Computed values

compound	system	functional	remark	log10 of the Eyring rate constant per bond (s⁻¹) at 80 °C and 1 M etchant
Si-Si bond cleavage in Si(SiH₃)F₂-SiH₃ (a cluster model of silicon) by HF₂⁻ in aqueous solution	1 M etchant, 3 more waters treated explicitly, associative channel	ωB97M-V/C-PCM//B3LYP-D4	this method missed its lab check; the change with temperature is unreliable	1.4